Calculated properties

Task: estimate the r2SCAN+rVV10 result for LiBaBi (P63/mmc).
Answer: hole mass in the heaviest direction 0.49 mₑ, holes' distance to the next band at their edge 0.03 eV, electrons' least distance to the next band, among the states near their edge 0.37 eV, holes' least distance to the next band, among the states near their edge 0.00 eV, mean mass of the heavier carrier 0.38 mₑ and contrast between the electrons' and the holes' directions 5.6